First-principles data

Formula	Case	Method	Remark	Core-level C 1s binding-energy shift (relative to C bonded to 3 H and In in gaseous InMe3) [eV]
α-cristobalite SiO2(101) with a surface OCH3 density of 4.9 nm⁻²	C atom (in C2H6In; bonded to 3 H and In; one of 2 alike) of reacted InMe3 (split into C2H6In (on O) and C2H6 (with CH3 from the slab, with no bond to the surface)), at a coverage of 0.61/nm²	PBEsol ΔSCF on r²SCAN+rVV10 geometries	not checked against measurements; other products may be lower	-1.13